First-principles data

crystal & symmetry & case & functional & z$_{max}$ − z$_{min}$ of the slab's atomic positions [Å] & shortest interatomic distance d$_{min}$ [Å] \\
\hline
δ-titanium(II) hydride(111) & - & t$_{film}$ = 7.7 Å & DFT (PBE) & 6.862 & 1.908 \\
rhombohedral Li$_2$HCl(10$\bar{1}$0) & R$\bar{3}$m & t$_{film}$ = 6.7 Å & DFT (PBEsol) & 5.621 & 1.772 \\
tetragonal Ca$_3$H$_2$I$_4$(100) & I4/mmm & t$_{film}$ = 4.5 Å & DFT (r2SCAN) & 4.219 & 2.045 \\
rhombohedral LiCuHBr(11$\bar{2}$0) & R3m & t$_{film}$ = 3.8 Å & DFT (PBE) & 2.318 & 1.547 \\